First-principles data

Task: estimate the DFT (r2SCAN) result for Rh Σ3(111) with S_i at GB site 1.
Answer: energy of segregation per defect -0.24 eV, grain boundary energy (GBE) -0.5 J m-2, grain-boundary free volume 1.67 Å and specific GB resistivity γ 0.454 fΩ m²

Q: What does CCSD(T) at the basis limit give for F2(HO)Si–OCH3?
A: The energy of reaction with the CF radical is -3.284 eV.

Task: estimate the r2SCAN (VASP, on a learned potential's structure, cutoff ev: 450, grain ang: 15, mesh ang: 32, relaxed ang: 10, semicore: True) result for the Σ27(552) GB in Mo.
Answer: grain boundary energy (GBE) 2.233 J m-2

Task: estimate the r2SCAN (VASP, relaxed) result for Ga in place of Ge in the film of an a-Ti0.50(Si,Ge)0.50-on-Si0.5Ge0.5 contact (site 15 of wide sample 3, coordination 6 Ti + 1 Ge + 1 Si).
Answer: segregation energy relative to the bulk -0.2 eV, ΔSBH for electrons 0.000 eV and ΔV (doped − undoped) -0.799 Å3

Q: What does the mean of r2SCAN and BEEF-vdW give for oxygen on Ni(111), after 100 L of O2 at 250 K (remark: a bulk oxide is more stable)?
A: The differential E_ads(O) at final coverage is -1.17 eV and the adsorption energy averaged over all adsorbed O atoms is -1.99 eV.

Task: estimate the r2SCAN (VASP, relaxed) result for the carbon dopant occupying void site 2, next to 1 Ti, in the amorphous Ti0.50Si0.50 layer of a contact to silicon (sample 4).
Answer: segregation energy relative to the bulk -1.01 eV, ΔSBH for electrons 0.189 eV and ΔV (doped − undoped) 11.9 Å3

Task: estimate the HSE06 (our DFT code, on a learned potential's structure, mesh ang: 24) result for a (21-30) ruthenium grain boundary (form 2) containing an interstitial carbon impurity at position 1.
Answer: energy of segregation per defect -1.55 eV

Q: What does the mean of r2SCAN and BEEF-vdW give for the titanium (0001) surface with adsorbed O from an O2 exposure of 37 × 10⁻⁶ Torr·s at 400 K (remark: a bulk oxide is more stable)?
A: The differential E_ads(O) at final coverage is -4.48 eV and the adsorption energy averaged over all adsorbed O atoms is -5.58 eV.

Task: estimate the r2SCAN (CP2K, on a learned potential's structure, mesh ang: 45, transmission mesh ang: 260) result for Ir Σ3(112) with F_i at GB site 1.
Answer: specific GB resistivity γ 0.767 fΩ m²

Q: What does HSE06 with spin–orbit coupling give for Sb for Si in plane 1 (site 1, with 2 Ge and 2 Si as neighbours) at a contact of amorphous Ti0.33(Si,Ge)0.67 on Si0.5Ge0.5, sample 2?
A: The segregation energy relative to the bulk is -1.03 eV and the ΔSBH for electrons is -0.300 eV.

Task: estimate the HSE06 (our DFT code, free layers: 2, k points: 12, layers: 4, spin orbit: False) result for oxygen on a monolayer of Ir on Pd(111) at +0.5% strain.
Answer: energy of adsorption of oxygen at 1/4 ML surface coverage -2.61 eV and change in work function at a coverage of 1/4 monolayer 0.26 eV

Task: estimate the r2SCAN (our DFT code, on VASP's structure) result for P substituting for Si in atomic layer 1 (site 1, coordinated by 2 Ti, 1 Ge and 3 Si) in sample 4 of an amorphous Ti0.50(Si,Ge)0.50 contact on Si0.5Ge0.5.
Answer: segregation energy relative to the bulk -0.83 eV and ΔSBH for electrons -0.063 eV

Task: estimate the HSE06 with spin–orbit coupling result for the a-Ti0.50(Si,Ge)0.50/Si0.5Ge0.5 interface with As replacing Ge at site 3 of the amorphous film (1 Ti and 3 Ge neighbours, sample 11).
Answer: segregation energy relative to the bulk -1.34 eV and ΔSBH for electrons -0.052 eV

Task: estimate the a tunnelling model on HSE06 with spin–orbit coupling result for the Si/amorphous Ti0.50Si0.50 interface (sample 26) with B in place of Si at site 2 of layer 2 (neighboring atoms: 1 Ti and 4 Si).
Answer: log10(ρc [Ω·cm²]) -8.31

Task: estimate the DFT (r2SCAN) result for the Ru(11-23) GB with P_i at site 2.
Answer: energy of segregation per defect -2.00 eV and grain-boundary free volume 0.641 Å

Q: What does HSE06 (VASP, on a learned potential's structure) give for N hopping along O-Si⁴⁺-O in amorphous SiO2, model A (around 80: Si-O-Si 138° and 171°)?
A: The reaction energy of the hop is -0.380 eV.